First-principles data

Task: estimate the r2SCAN meta-GGA result for a Cl_S center (next to 3 Mo) in trigonal WMoS2Se2 in P3m1 (under -1.5% of biaxial strain in the (0001) plane, 1 in 8) (remark: doubtful: it includes the strain energy of another functional's geometry).
Answer: energy of substitution 1.10 eV

Q: What does revTPSS give for a nanosheet of ordered PbSe0.125S0.875?
A: The calculated VBM–CBM gap is 1.67 eV.

Task: estimate the PET-OMAD-S (machine-learned potential) result for the rhombohedral ordered Cd0.2Zn0.8Te(11-20) surface in R3m (8.7 Å film).
Answer: surface energy γ 0.28 J/m²

Task: estimate the HSE06 hybrid DFT result for a neutral V_Al center (site 2 of 2) in orthorhombic aluminum tantalum niobium oxide (Al2TaNbO8) in Pnc2 (48-atom cell).
Answer: calculated widest gap in the density of states around EF 2.342 eV, calculated highest occupied to lowest unoccupied eigenvalue gap 1.080 eV, M_tot per cell 1 μ_B and max. atomic spin moment ms 0.733 μ_B

Q: What does GGA-PBEsol give for tetragonal Au-Ga-Al compound AuGaAl in P4mm (remark: without LO-TO splitting)?
A: The maximum zone-center phonon frequency (no LO-TO splitting) is 346 1/cm.

Task: estimate the HSE06 hybrid DFT result for the γ-SnF2(001) surface in P41212 (6.2 Å film) (remark: doubtful: the step to a band edge, which was taken from another method's bands, may not hold here).
Answer: E_vac − E_CBM 2.52 eV

Q: What does GGA-PBEsol give for the orthorhombic Sn2F3I(110) surface in Cmcm (12.2 Å film)?
A: The surface energy γ is 0.18 J/m².

Q: What does DFT-LDA give for the baddeleyite-type HfO2(001) surface (5.3 Å film)?
A: The E_vac − E_CBM is 3.47 eV.
As measured, HfO2 (phase not stated) has an electron affinity of 2.5 eV.

Task: estimate the PBE0 result for a neutral Ag vacancy in AgHF2 in R-3m (52-atom cell).
Answer: M_tot per cell 1 μ_B and max. atomic spin moment ms 0.085 μ_B

Task: estimate the GGA-PBEsol result for a neutral Y vacancy (site 2 of 2) in Y2Sc3AlN6 in P3m1 (36-atom cell, from the pure elements) (remark: doubtful: it includes the strain energy of another functional's geometry).
Answer: defect formation energy 8.41 eV

Q: What does optB86b-vdW give for a sheet of Ge2SSe in Pmc21 (2 layers) (remark: doubtful: it includes the strain energy of another functional's geometry)?
A: The energy of cleavage is 0.52 J/m².

Q: What does r2SCAN meta-GGA give for the AlB2-type ZrB2(11-20) surface (6.3 Å film)?
A: The calculated VBM–CBM gap is 0.00 eV.

Task: estimate the DFT-LDA result for a neutral V_As center (next to 1 Al and 3 Ga) in CuPt-ordered Ga0.5Al0.5As (28-atom cell).
Answer: calculated widest gap in the density of states around EF 0.802 eV and calculated highest occupied to lowest unoccupied eigenvalue gap 0.000 eV

Q: What does GGA-PBE give for Cl substituting for Se (next to 4 Cd and 2 Mg) in Mg2SnCdSe4 in P4/mmm (25% Cl)?
A: The electronic DOS in a window of about ±0.4 eV centered on the Fermi energy is 0.237 states/eV per atom.

Q: What does GGA-PBEsol give for a neutral Cu vacancy in CuCrS2 in R3m (28-atom cell)?
A: The M_tot per cell is 20 μ_B and the max. atomic spin moment ms is 2.543 μ_B.

Task: estimate the GGA-PBEsol result for a neutral V_Sr center in tausonite (SrTiO3) (35-atom cell).
Answer: max. atomic spin moment ms 0.102 μ_B

Q: What does rSCAN give for the orthorhombic In3P2Sb(010) surface in Imm2 (6.4 Å film)?
A: The calculated VBM–CBM gap is 0.31 eV.

Q: What does PBE+D3(BJ) give for a P_Se center in hexagonal ordered AlSe0.5S0.5 in P-6m2 (12.5% P) (remark: doubtful)?
A: The M_tot per cell is 0.999 μ_B.

Task: estimate the GGA-PBEsol result for trigonal SnSi2Ge3 in P3m1.
Answer: Voigt–Reuss–Hill shear modulus 43.17 GPa, Hill-averaged Young's modulus 106.8 GPa, elastic constant C11 127.8 GPa, elastic constant C12 39.66 GPa, elastic constant C13 32.20 GPa and elastic constant C33 145.4 GPa

Task: estimate the GGA-PBEsol result for GeSnO4 in Cmmm.
Answer: calculated widest gap in the density of states around EF 0.920 eV and calculated highest occupied to lowest unoccupied eigenvalue gap 0.920 eV

Q: What does GGA-PBEsol give for a Zn_Li center (site 2 of 2) in monoclinic lithium copper iron chloride (Li4CuFeCl8) in C2/m (1 in 8)?
A: The electronic DOS in a window of about ±0.4 eV centered on the Fermi energy is 0.295 states/eV per atom, the DOS spin polarization near EF is -75.63 %, the M_tot per cell is 8.995 μ_B and the max. atomic spin moment ms is 3.464 μ_B.

Task: estimate the PET-OMat-S (machine-learned potential) result for hexagonal rubidium carbide (RbC8) in P6/mmm.
Answer: atomic volume 13.9 Å3/atom

Q: What does DFT-LDA give for a neutral Cu_i center in trigonal GaInAsSb in P3m1 (36-atom cell)?
A: The maximum atomic displacement in the host lattice is 0.080 Å.

Q: What does SCAN give for rhombohedral Al2NP in R3m?
A: The calculated highest occupied to lowest unoccupied eigenvalue gap is 0.000 eV.